DFT results

an Pd atom inserted into amorphous Ta4N (geometry-optimized from the largest cavities, site average) was studied in r2SCAN meta-GGA (remark: a learned potential made the glass), where its Bader charge of Pd at its equilibrium site equals -1.38 e, its Bader volume of Pd at rest equals 19.0 Å3, its magnetic moment of Pd at rest equals 0 Bohr magnetons and its relaxed NN distance around Pd equals 2.51 Å.
Within r2SCAN meta-GGA, Pd_Zr in orthorhombic zirconium silicide (ZrSi2) (Cmcm) is found to have a Pd Bader charge of -0.82 e, a magnetic moment on the Pd atom of 0 Bohr magnetons, a relaxation volume of 0.5 Å3 and a shortest Pd-Si interatomic distance of 2.31 Å.